First-principles data

With SOGGA11, we obtain for a neutral vacant silver site in YAgSnTe3 (space group P21/m, no. 11) (24-atom supercell, referenced to the pure elements) (remark: doubtful: it includes the strain energy of another functional's geometry) a defect formation energy of 1.25 eV.